Calculations on SnHgSeTe (Pmc2_1) with rVV10 (remark: doubtful) yield a mean distance from the Hg site to its 3 nearest neighbours of 2.961 Å.